DFT results

Compound & Space group & Functional & Bulk modulus [GPa] \\
\hline
ordered Hf$_{1.5}$Zr$_{2.5}$CN$_3$ & Pm & PET-OMAD-S (machine-learned potential) & 237 \\
ordered InP$_{0.5}$As$_{0.5}$ & P3m1 & GGA-PBEsol & 60 \\